Formula	Space group	Theory	Result
Cu$_2$HgS$_2$SnTe$_2$	C2	r2SCAN+rVV10	3d orbital population per Cu atom (occupied states) 9.8; mean energy of the filled copper 3d states measured from the Fermi level -2.23 eV; 5d orbital population per Hg atom (occupied states) 10; mean energy of the filled mercury 5d states measured from the Fermi level -7.42 eV; 5s orbital population per Sn atom (occupied states) 1.4; mean energy of the filled tin 5s states measured from the Fermi level -8.51 eV
CoGe$_3$La$_2$	P6/mmm	r2SCAN	4s orbital population per Ge atom (occupied states) 1.3; mean energy of the filled germanium 4s states measured from the Fermi level -8.85 eV; 4p orbital population per Ge atom (occupied states) 2.9; mean energy of the filled germanium 4p states measured from the Fermi level -2.89 eV
LaPd$_2$Si	Pnma	r2SCAN	5d orbital population per La atom (occupied states) 2.1; mean energy of the filled lanthanum 5d states measured from the Fermi level -2.92 eV; 4f orbital population per La atom (occupied states) 0.2; mean energy of the filled lanthanum 4f states measured from the Fermi level -2.49 eV; 4d orbital population per Pd atom (occupied states) 9.2; mean energy of the filled palladium 4d states measured from the Fermi level -3.60 eV
zirconium disulfide	R$\bar{3}$m	r2SCAN+rVV10	4d orbital population per Zr atom (occupied states) 2.6; 3p orbital population per S atom (occupied states) 4.6; occupied S 3p band center relative to the valence band maximum -2.33 eV
CuIn$_7$La$_2$	P4mm	r2SCAN	5s orbital population per In atom (occupied states) 1.1; mean energy of the filled indium 5s states measured from the Fermi level -6.07 eV; 5p orbital population per In atom (occupied states) 2.1; mean energy of the filled indium 5p states measured from the Fermi level -3.31 eV
BiPd$_3$Sn$_4$Sr$_2$	P$\bar{4}$m2	r2SCAN	6s orbital population per Bi atom (occupied states) 1.8; mean energy of the filled bismuth 6s states measured from the Fermi level -11.41 eV; 6p orbital population per Bi atom (occupied states) 3.2; mean energy of the filled bismuth 6p states measured from the Fermi level -3.89 eV
P$_2$PuRbS$_7$	P2$_1$/c	r2SCAN	3p orbital population per S atom (occupied states) 4.5; occupied S 3p band center relative to the valence band maximum -3.07 eV
AgLa$_5$Zn$_2$	Ibam	r2SCAN	5d orbital population per La atom (occupied states) 2.4; mean energy of the filled lanthanum 5d states measured from the Fermi level -1.16 eV; 4f orbital population per La atom (occupied states) 0.1; mean energy of the filled lanthanum 4f states measured from the Fermi level -0.84 eV; 4d orbital population per Ag atom (occupied states) 9.7; mean energy of the filled silver 4d states measured from the Fermi level -5.11 eV